Within one-shot HSE06 on r2SCAN+rVV10 orbitals and geometries, a free-standing α-PbO2-type (Pbcn) GeO2(001) slab with 8 cation layers (indexed on a 4.3 × 5.3 × 4.8 Å cell, bare) (remark: not checked against measurements) is found to have a surface energy σ (mean of both faces) of 1.21 J/m2 and a ΔE vs. bulk rutile (P42/mnm) of 331.6 meV per cation.

Within one-shot HSE06 on r2SCAN+rVV10 orbitals and geometries, a freestanding (010)-oriented ZrO2 thin film 6 cation layers thick, cut from the ferroelectric orthorhombic Pca2_1 phase (polar axis c, at -1.5% biaxial strain, bare) (remark: not checked against measurements; it may have no barrier to the lower form; only metastable) is found to have a surface energy σ (mean of both faces, relative to the equally strained crystal) of 1.82 J/m2 and an energy relative to the unstrained bulk monoclinic (P21/c) phase of 571.0 meV per cation.